{"formula": "crystalline Hf3WC4 gate on Al2O3", "xc": "r2SCAN", "remark": "a learned potential made the glass", "work function of the parted electrode [eV]": 3.325, "unrelaxed work of separation [J/m²]": 1.512}
{"formula": "TaN0.24O2.14 on top of SiGe3", "xc": "dielectric-dependent PBE0", "remark": "a learned potential made the glass; this method failed its lab check", "computed insulator gap [eV]": 4.783}
{"formula": "P4/mmm TiAlN2(001) [rock salt (100)] on Immm Ti3B4(001)", "xc": "r2SCAN+rVV10", "work of separation [J/m²]": 1.90, "shortest distance across [Å]": 2.39, "contact potential [eV]": -2.15}
{"formula": "crystalline Ru3Ni gate on HfO2, interfacial oxygen 2 nm⁻²", "xc": "r2SCAN", "remark": "a learned potential made the glass; this method failed its lab check", "effective work function [eV]": 4.803}
{"formula": "junction between Ca0.5Pb0.5Sn0.75Ge0.25O3 and LaAlO3, coherently strained to (001)-oriented NdGaO3", "xc": "a dielectric-dependent hybrid with spin–orbit coupling", "hole barrier from the first layer into the second [eV]": 0.932, "computed first layer's gap [eV]": 3.126, "computed second layer's gap [eV]": 5.436}
{"formula": "Re(0001) coating on MgF2(100)", "xc": "r2SCAN+rVV10", "spacing [Å]": 2.29}
{"formula": "Fm-3m GeTe(111) with a C2221 Y3TaO7(110) overlayer", "xc": "r2SCAN+rVV10", "work of separation [J/m²]": 0.66, "shortest distance across [Å]": 1.91, "interface dipole [eV]": -1.03}
{"formula": "amorphous P0.7Al0.3O2.2 on GaN", "xc": "r2SCAN with hybrid band edges", "remark": "a learned potential made the glass; this method failed a lab check: barrier for electrons", "electron barrier [eV]": 4.581}